Calculated properties

Ta substituting for Cu in wurtz-stannite Cu2CdSiS4 (1 in 8) was studied in DFT-PBEsol (remark: doubtful: the moment doesn't fit the electron count, so bands are partly filled on this k-mesh), where its total spin magnetic moment of the cell equals 1.778 μ_B and its max. atomic spin moment m_s equals 0.605 μ_B.
Ni substituting for Cr (next to 2 Cr and 6 V) in V3Cr3Mn2 (Pmmm) (1 in 12) was studied in DFT (r2SCAN), where its lattice constant a equals 4.030 Å, its lattice parameter b equals 4.049 Å, its c-axis length equals 5.713 Å, its ⟨d_NN⟩ (dopant site, 8-fold coordination) equals 2.503 Å and its atomic volume change ΔΩ/Ω_0 equals -0.175 %.
Within hybrid DFT (HSE06), the Al2Se3 (110) surface (Imm2) (7.3 Å film) is found to have a calculated lowest direct band-gap energy E_dir of 3.425 eV. In the lab, bulk Al2Se3 (defect wurtzite, P63mc) shows a band gap of 3.1 eV (300 K).
Within r2SCAN+SOC, P substituting for Se (next to 3 Cu and 1 Ti) in TiCu6GeSe8 (I-4m2) (1 in 16) (remark: doubtful: it includes the strain energy of another functional's geometry) is found to have a substitutional energy of 1.27 eV.
the Y2SSe2 (010) surface (Immm) (5.6 Å film) was studied in WC, where its ionisation energy equals 5.68 eV.
Within rVV10, P substituting for Te (site 1 of 2) in Hf5S2Se6Te2 (P3m1) (1 in 6) is found to have a substitutional energy of 0.79 eV.
Within WC, Ge substituting for Te in stannite Cu2CdSiTe4 (I-42m) (25% Ge) is found to have a calculated ε(lowest unoccupied) − ε(highest occupied) of 0.000 eV.
the FeSn4 (101) surface (P4/mcc) (4.2 Å film) was studied in hybrid DFT (HSE06) (remark: doubtful: it includes the strain energy of another functional's geometry), where its γ_surf equals 0.24 J m-2.
A neutral Sn-on-S antisite (site 3 of 3) in Sn4S3Se4Te (Pm) (24-atom cell, from the pure elements) was studied in DFT (r2SCAN) (remark: doubtful: it includes the strain energy of another functional's geometry), where its E_f equals 1.82 eV.
RbKH2I4 (I422) was studied in PBEsol0, where its calculated energy gap equals 5.37 eV.
Within hybrid DFT (HSE06), Cu substituting for Ni (site 2 of 4) in Sc3Ni7P4 (C2/m) (1 in 14) is found to have a substitutional energy of 0.47 eV.
HfZrAsP (P-6m2) was studied in MS1, where its electronic density of states near the Fermi level (within about 0.2 eV) equals 0.248 states/eV per atom.
Within DFT (r2SCAN), a neutral vacancy on the Pd sublattice in Hf3Pd4Bi2Sb2 (Fmm2) (33-atom cell, from the pure elements) is found to have an E_f of 1.92 eV.
The (110) surface of YSc2Cu (Cmcm) (8.5 Å film) was studied in hybrid DFT (HSE06), where its calculated energy gap equals 0.00 eV.
Within DFT-PBEsol, a neutral vacancy on the As sublattice (4-fold site) in CsMg2Zn2As3 (P-4m2) (32-atom cell, from the pure elements) is found to have an E_f of 2.15 eV.
A neutral vacancy on the Te sublattice (site 2 of 2) in La6Sb2AsTe3 (P-1) (36-atom cell) was studied in HSEsol, where its electronic density of states near the Fermi level (within about 0.4 eV) equals 0.386 states/eV per atom.
Within DFT (r2SCAN), SrAu4Sb (F-43m) is found to have a lattice constant a of 8.045 Å.
As substituting for Si (6-fold site) in Yb3Cu4Si4 (C2/m) (1 in 12) was studied in N12, where its substitutional energy equals -0.68 eV.
Within r2SCAN+rVV10, As substituting for S (next to 2 Al) in AcAlS3 (C2/m) (1 in 18) is found to have a total spin magnetic moment of the cell of 1 μ_B and a max. atomic spin moment m_s of 0.337 μ_B.
Within optPBE-vdW, the (010) surface of Y6RhZn5 (Cmmm) (22.2 Å film) (remark: doubtful: it includes the strain energy of another functional's geometry) is found to have a γ_surf of 1.17 J m-2.
A neutral vacancy on the H sublattice in K2H6SnO6 (R-3) (60-atom cell, from the pure elements) was studied in hybrid DFT (HSE06), where its E_f equals 2.99 eV.
Within DFT (r2SCAN), the (10-10) surface of AuCu3Sn4 (P-3m1) (7.2 Å film) is found to have a calculated energy gap of 0.00 eV.
Within DFT (r2SCAN), the WCo (10-10) surface (R-3m) (3.9 Å film) is found to have a magnetization M of 0.75 μ_B/atom.
Cr substituting for Si (site 3 of 4) in SnSi2N4 (Pm) (1 in 8) was studied in hybrid DFT (HSE06), where its calculated width of the largest electronic gap close to E_F equals 2.301 eV, its calculated ε(lowest unoccupied) − ε(highest occupied) equals 2.301 eV, its total spin magnetic moment of the cell equals 2 μ_B and its max. atomic spin moment m_s equals 1.906 μ_B.
Within hybrid DFT (HSE06), Bi substituting for Sb in HgSbP (P3m1) (1 in 9) (remark: doubtful: it includes the strain energy of another functional's geometry) is found to have a substitutional energy of 0.08 eV.
A neutral vacancy on the Ba sublattice (site 3 of 3) in Ba3LaS4 (P2/c) (32-atom cell, from the pure elements) was studied in TM (remark: doubtful: it includes the strain energy of another functional's geometry), where its E_f equals 3.00 eV.
Within DFT-PBEsol, Pb substituting for Sn in UNi4Sn (F-43m) (1 in 4) is found to have a lattice constant a of 6.962 Å, a ⟨d_NN⟩ (dopant site, 16-fold coordination) of 2.939 Å and an atomic volume change ΔΩ/Ω_0 of 0.712 %.
the HfNb2VC4 (100) surface (I4/mmm) (6.6 Å film) was studied in r2SCAN+SOC, where its vacuum work function equals 3.43 eV.
Within PET-OMAD-S (machine-learned potential), W substituting for Sc in ScHfSb (P4/nmm) (1 in 8) is found to have a substitutional energy of 3.38 eV.
Within DFT (r2SCAN), a neutral Ga-on-Al antisite in Hf4GaAlN2 (P-6m2) (32-atom cell, from the pure elements) is found to have an E_f of -0.11 eV.
Within DFT-PBEsol, V substituting for Co in D019 MoCo3 (P63/mmc) (1 in 18) is found to have a substitutional energy of 0.52 eV.
Within DFT (r2SCAN), a neutral Mg-on-Zn antisite (site 2 of 2) in MgZn2O3 (Pmn21) (48-atom cell) is found to have an average outward relaxation of the first-neighbor shell around the defect of -0.011 Å and a maximum host-atom displacement of 0.028 Å.